Simulation summary

Crystal; Symmetry; Theory; Bulk modulus [GPa]
Hg(C5H3N6)2·2H2O; P2_1/c; r2SCAN+rVV10; 19
MgNbOF5·4H2O; P2_1; r2SCAN+U+rVV10; 21
ordered Hg0.25Zn0.75Se; Pmn2_1; r2SCAN+rVV10; 64
Co6Ge2Si; Amm2; r2SCAN; 195